Calculations on the reaction of Mo(OH)* with H* forming Mo* and H₂O* on Mo(321) with harmonic transition-state theory on r2SCAN+rVV10//rev-vdW-DF2 (remark: the same calculation in rev-vdW-DF2 missed its lab check on barriers; the saddle is only one stage's, and another may be higher; DFT didn't follow the whole path) yield a log10(kf/s⁻¹) at 200 °C, per site at unit coverages of -7.8, a log10(kf/s⁻¹) at 300 °C, per site at unit coverages of -3.9, a log10(kf/s⁻¹) at 400 °C, per site at unit coverages of -1.3 and a lg(k_rev/s⁻¹) at 300 °C, site-normalised, unit coverages of 10.9.
Calculations on the reaction PhEt* → cyclo[C(CHCH3)CHCHCHCHCH]* + H* on Ru(10-11) (PhEt: ethylbenzene) with harmonic transition-state theory on rev-vdW-DF2 (remark: this method missed its lab check on barriers) yield a base-10 logarithm of the forward reaction rate constant in s⁻¹ at 200 °C of 12.7, a base-10 logarithm of the forward reaction rate constant in s⁻¹ at 300 °C of 12.8, a base-10 logarithm of the forward reaction rate constant in s⁻¹ at 400 °C of 12.8, a lg(k_rev/s⁻¹) at 300 °C, site-normalised, unit coverages of 6.6 and a log10 of the reactive uptake coefficient per gas-surface collision at T = 300 °C of 0.0.